DFT results

compound  symmetry  theory  energy relative to competing phases [meV/atom]  cohesive energy per atom [eV per atom]  N(EF) [per eV per atom]
rhombohedral V2Ag6C  R-3m, rhombohedral  r²SCAN  69  3.91  0.42